Computed values

## substitutional S on the Al site at the NiAl(110)/Ru(0001) coincidence interface, 0.93 nm² of interface per solute atom, supercell with 8:15 surface cells, rotation angle 30°, in-plane strains in Ru of -0.2% and -2.2%
r2SCAN meta-GGA results
remark: not checked against measurements; an idealized interface, with no sites tried inside the Ru; the conductor would break within itself first
free-surface segregation energy from a substitutional site in bulk NiAl (negative if bound) (solute on the Ru fracture surface): -2.75 eV

## N on O's site in amorphous In-Ga oxide (In:Ga = 1:2), at an O site originally bonded to Ga at 1.89 Å, Ga at 2.10 Å, In at 2.21 Å, In at 2.24 Å, Fermi level at the conduction band minimum, against ½N2 and ½O2
HSE06 hybrid DFT results
remark: a learned potential made the glass; not checked against measurements, and a related check on crystals missed; one site in one model
defect formation energy E^f[X^q] for q = +1: 5.15 eV
defect formation energy E^f[X^q] for q = -1: 3.47 eV

## AlH(CH3)2 adsorbate on the Al/Rh-terminated RhAl(110) facet
detailed balance with unit sticking on rev-vdW-DF2 results
remark: this method missed its lab check on binding energies; a bond is so stretched that an adsorbate may be little more than its pieces
common logarithm of the desorption rate coefficient k_des in s⁻¹ at 200 °C: -8.3
common logarithm of the desorption rate coefficient k_des in s⁻¹ at 300 °C: -4.0
common logarithm of the desorption rate coefficient k_des in s⁻¹ at 400 °C: -1.0

## one tungsten atom incorporated on the silicon sublattice of CoSi at 3.0 Å below the Co/Si-terminated (100) face
rev-vdW-DF2 results
remark: this method missed its lab check on pure metals; the clean slab may be magnetic
substitutional formation energy E_form (W supplied by solid tungsten, Si removed to solid silicon): 2.04 eV